Computed values

1. LiTl4F5 [I4/m]: r2SCAN meta-GGA electron effective mass m* 0.39 m_e
2. Ag3Cs3As2 [No. 166]: r2SCAN meta-GGA electron effective mass m* 0.42 m_e